Crystal & Case & Functional & Remark & Result \\
\hline
α-cristobalite SiO$_{2}$(101) surface with 4.9 NH$_{2}$ groups per nm² & etch step (*O)3Si(NH2) + HF(g) + HF(g) → (*O)2SiF(NH2) + *OH + HF(g) (HF breaking the Si-O back bond, with a second HF as the proton's relay), cell area 1.63 nm² & RPBE//r2SCAN+rVV10 & not checked against measurements; the surface is metastable, as it has a lower form & co-adsorption energy of the two reactant molecules (negative if bound) -0.87 eV; reaction energy from separated reactants to separated products 1.04 eV; reaction energy E$_{rxn}$ (separated reactants to separated products, best of the sites sampled) -0.14 eV; relative energy of the adsorbed product state (separated reactants = 0) 0.72 eV \\
β-Si$_{3}$N$_{4}$(10-10) with surface group densities of 4.5 nm⁻² for NH$_{2}$ and 4.5 nm⁻² for NH & etch step (*N)3Si(NH2) + HF(g) + NH3(g) → (*N)3SiF + NH3(g) + NH3(g) (HF replacing NH2, with NH3 as the proton's relay), cell area 1.32 nm² & RPBE//r2SCAN+rVV10 & not checked against measurements; a proton is already shared or passed in the adsorbed state & co-adsorption energy of the two reactant molecules (negative if bound) -0.66 eV \\